DFT results

According to r²SCAN, the complex formed by an Al-for-Si substitution and an O-for-C substitution (Al$_\text{Si}$–O$_\text{C}$) in 4H-silicon carbide in P6$_{3}$mc (in its lowest form at each charge) (remark: not checked against measurements) has a V$_{rel}$ (q = 0) of 4.3 Å³, a formation energy sensitivity to equibiaxial tensile strain in the (001) plane for the defect with charge 0, ∂E$_{form}$/∂ε of -145 meV/%, a strain derivative of the defect formation energy for uniaxial stress along [100] (tensile strain positive), charge state 0, minimum over defect orientations of -111 meV/% and a strain derivative of the defect formation energy for uniaxial stress along [100] (tensile strain positive), charge state 0, maximum over defect orientations of 0 meV/%.